First-principles data

Within ωB97M-V//ωB97X-D3(BJ), the gas-phase dissociation HfCpF⁺ → HfF + Cp⁺ (remark: not checked against measurements) is found to have a dissociation energy at 0 K of 6.06 eV.